Dissolved Fe in Mo [Im-3m] was studied in optB86b-vdW on r²SCAN geometries (remark: the same calculation in r2SCAN missed its lab check on differences between solutes), where its equilibrium Ea for diffusion via vacancies, from the ground-state site equals 3.88 eV.

Dissolved Cu in Nb [Im-3m] was studied in optB86b-vdW on r²SCAN geometries (remark: the same calculation in r2SCAN missed its lab check on differences between solutes), where its equilibrium Ea for diffusion via vacancies, from the ground-state site equals 3.51 eV.

Within optB86b-vdW on r²SCAN geometries, dissolved W in Ru [P63/mmc] (remark: the same calculation in r2SCAN missed its lab check on differences between solutes) is found to have an equilibrium Ea for diffusion via vacancies, from the ground-state site of 5.20 eV.

Within r2SCAN, Si impurity in Ir [Fm-3m, cubic] (remark: this method missed its lab check on differences between solutes) is found to have an equilibrium Ea for diffusion via vacancies, from the ground-state site of 3.20 eV.

Within RPBE on r²SCAN geometries, Co impurity in Os [P6_3/mmc, hexagonal] (remark: the same calculation in r2SCAN missed its lab check on differences between solutes) is found to have an equilibrium Ea for diffusion via vacancies, from the ground-state site of 5.61 eV.

Co impurity in Rh [Fm-3m, cubic] was studied in r2SCAN (remark: this method missed its lab check on differences between solutes), where its equilibrium Ea for diffusion via vacancies, from the ground-state site equals 3.46 eV.